| Compound | Symmetry | Case | Method | Result |
|---|---|---|---|---|
| SnThK₂S₄ | P2/m, No. 10 | on the lattice of Rb2ThSnS4 | hybrid DFT (HSE06) | calculated minimum direct energy gap 2.369 eV |
| InCu₂Ba₂ | Immm, No. 71 | - | PBEsol+SOC | density of states within about 0.2 eV of the Fermi energy 0.663 states/eV per atom |
| Au₂RbCs₃As₂ | Pm, No. 6 | - | DFT-PBEsol | hole eff. mass (directional harmonic avg.) 1.031 m0; arithmetic mean of the Voigt and Reuss shear moduli 6.71 GPa; modulus of elasticity (Hill average) 17.91 GPa; isotropic Poisson ratio (VRH) 0.334; longitudinal sound speed in the polycrystalline material 2.082 km/s |
| Ba2BiSbO6 | R-3 | - | r²SCAN+D3(BJ)-ATM | static relative permittivity 29.3 |